Computed values

We ran DFT-HSE06 on trigonal BaZn2P2 (P-3m1, No. 164) and found that its theoretical band gap is 1.21 eV.